Computed values

| compound | space group | system | experiment | functional | remark | formation energy [eV per atom] |
|---|---|---|---|---|---|---|
| Al4N3P | P3m1 | - | - | PBEsol | - | -1.04 |
| Co5TaTi6 | Immm | - | - | r²SCAN | doubtful | -0.28 |
| Ru5GeSi4 | P4/mmm | - | - | AM05 | doubtful: it includes the strain energy of another functional's geometry | -0.65 |
| Zn6S5Se | C2 | - | - | r²SCAN | - | -0.97 |
| TiSi | Cmcm | - | TiSi (Pnma): formation enthalpy -39.2 kcal/mol (298 K) | PET-OMat-S (machine-learned potential) | - | -0.77 |
| Sb4In2Se7SCl2 | P1 | - | - | PBEsol | - | -0.44 |
| Ga4BP4Sb | R3m | - | - | LDA | doubtful: it includes the strain energy of another functional's geometry | -0.11 |
| Sr2AlO4 | I4/mmm | - | - | HSE06 | doubtful: it includes the strain energy of another functional's geometry | -2.60 |
| ZnPdNbTi | P4mm | - | - | r²SCAN | - | -0.32 |
| MoTi2Ge2 | P4/mbm | - | - | r2SCAN+SOC | doubtful: it includes the strain energy of another functional's geometry | -0.60 |
| PtSe | P42/m | - | - | PET-OMat-S (machine-learned potential) | - | -0.29 |
| RhAsP | P21/c | - | - | PET-OMAD-S (machine-learned potential) | - | -0.66 |
| MnNi3Ga2 | P-3m1 | - | - | LDA | doubtful: it includes the strain energy of another functional's geometry | -0.26 |
| Ag5ZrMg4 | P4/mmm | - | - | SevenNet-l3i5 (machine-learned potential) | - | -0.19 |
| Al2SrH2 | P-3m1 | - | - | OFR2 | doubtful: it includes the strain energy of another functional's geometry | -0.37 |
| U4Ir4GaSn | P4/m | - | - | r²SCAN | doubtful: it includes the strain energy of another functional's geometry | -0.64 |
| GaAlSi2O6 | P31m | - | - | HSE06 | - | -2.58 |
| RuMoNbC | P-6m2 | - | - | r2SCAN+D3(BJ)-ATM | - | -0.20 |
| ordered RhIn0.2Al0.8 | P4/mmm | - | - | optB86b-vdW | doubtful: it includes the strain energy of another functional's geometry | -0.93 |
| W2La2O9 | P-1 | - | formation enthalpy -3707 kJ/mol | r²SCAN | doubtful: it includes the strain energy of another functional's geometry | -3.05 |
| SrBaSi | F-43m | - | - | MS-B86bl | doubtful: it includes the strain energy of another functional's geometry | -0.32 |
| TaSnS4 | P21/m | - | - | r2SCAN+D3(BJ) | - | -0.91 |
| Fe2NiPt4In | Fmmm | - | - | PBEsol | - | -0.24 |
| Ir4FeRu | Pmmm | - | - | HSE06 | doubtful: it includes the strain energy of another functional's geometry | -0.04 |
| Ni2PdB | Cmcm | - | - | optB88-vdW | doubtful: it includes the strain energy of another functional's geometry | -0.20 |
| Mg4LaCePtCu | Amm2 | - | - | PBEsol | - | -0.36 |
| BiSeI | P21/m | 2D form, 1 layer | - | LAK | doubtful: it includes the strain energy of another functional's geometry | -0.47 |
| Ag10Cu3Au | Pm | - | - | PET-OMat-S (machine-learned potential) | - | 0.03 |
| TaNiO4 | I41md | - | - | PBEsol | - | -1.95 |
| Sc2Ti2Ni8AlGa3 | Cm | - | - | SevenNet-0 (machine-learned potential) | - | -0.59 |
| AgInSn3 | C2/m | - | - | r2SCAN+SOC | doubtful: it includes the strain energy of another functional's geometry | 0.15 |
| Lu4Te2SeS | P2/m | - | - | PBEsol | - | -1.48 |